| Formula | Space group | Case | Method | Result |
|---|---|---|---|---|
| BiCr3(BO3)4 | R32, #155 | - | r²SCAN+U | rms displacement at 298 K (Bi, c) 0.078 Å; rms displacement at 298 K (Bi, perpendicular to c) 0.072 Å; rms displacement at 298 K (Cr, c) 0.062 Å; rms displacement at 298 K (Cr, perpendicular to c) 0.055 Å; rms displacement at 298 K (B, c) 0.076 Å; rms displacement at 298 K (B, perpendicular to c) 0.063 Å |
| Ta5Ge3 | I4/mcm | at 600 K | DFT (r2SCAN) | median free path (heat carriers) 32 nm; median speed (heat carriers) 2.7 km/s; median lifetime (heat carriers) 12 ps |
| Ba2SrIn2O6 | I4/mmm, #139 | - | DFT (r2SCAN) | highest phonon frequency 669 cm-1; highest longitudinal phonon frequency at gamma 635 cm-1; mean phonon frequency 244 cm-1; Debye temperature of the mean phonon frequency 468 K; widest phonon gap 0 cm-1; zero point energy 45.4 meV/atom |
| InAlN2 | Pmc21, #26 | at 300 K | DFT (r2SCAN) | lattice thermal conductivity (a) 97 W/(m K); lattice thermal conductivity (b) 62 W/(m K); lattice thermal conductivity (c) 66 W/(m K) |